Task: estimate the DD-PBE0 on HSE06 geometries result for Cr on Si's site in 3C-SiC [F-43m] (3C polytype, charge 0, spin 1, about Td symmetry, nucleus: Si with 4 C at 1.89 Å, 4.36 Å from the atom with the most spin, mean of 6 alike) (remark: the isotropic part lacks core polarization).
Answer: isotropic hyperfine interaction with the ²⁹Si nucleus -0.52 MHz and axial spin-dipolar term b of the ²⁹Si A-tensor (A∥ = a$_{iso}$ + 2b) -0.21 MHz